Q: What does r2SCAN shifted to the HSE06 gap give for Cs3Ba(PO4)2 (space group C2/m)?
A: The calculated absorption threshold measured from the band-gap energy is 0.04 eV, the absorption threshold for vertical transitions at α = 10 μm⁻¹ is 0.52 eV and the 589 nm absorption coefficient due to k-conserving transitions is 4.2 per μm.

Q: What does r2SCAN+rVV10 shifted to the HSE06 gap give for BaCdBiF (space group No. 129)?
A: The calculated absorption threshold measured from the band-gap energy is 0.77 eV, the absorption threshold for vertical transitions at α = 10 μm⁻¹ is 2.31 eV, the 589 nm absorption coefficient due to k-conserving transitions is 4.2 per μm and the limiting efficiency of a 0.5-micrometre-thick solar cell based on the direct absorption spectrum is 11.8 %.